Within r2SCAN on HSE06 geometries, the (N_i + F_C) complex in 4H-SiC (4H polytype, charge +1, spin 1/2, on the hexagonal site of C, about Cs symmetry, nucleus: C with 4 Si at 1.85 to 1.89 Å, 2.64 Å from the atom with the most spin, mean of 2 alike) (remark: a lower, rearranged state exists) is found to have a net spin on the atom (in its Voronoi cell) of 0.018 electrons.
The (Zn_Si + As_Si) complex in diamond cubic Si (charge 0, spin 1/2, about Cs symmetry, nucleus: Si with 4 Si at 2.35 to 2.36 Å, 3.81 Å from the atom with the most spin, mean of 2 alike, the higher in isotropic coupling's size of 2 such) was studied in PBEsol on HSE06 geometries, where its net spin on the atom (in its Voronoi cell) equals 0.016 electrons.
Within HSE06 hybrid DFT, a P_Hf center in monoclinic HfO2 (charge 0, spin 1/2, about C1 symmetry, nucleus: P with 3 O at 1.57 to 1.59 Å, part of the defect and with the most spin) (remark: this charge is never the stable one) is found to have a net spin on the atom (in its Voronoi cell) of 0.565 electrons, a net s spin on the atom (in its PAW sphere) of 0.158 electrons, a net p spin on the atom (in its PAW sphere) of 0.256 electrons and a net d spin on the atom (in its PAW sphere) of 0.019 electrons.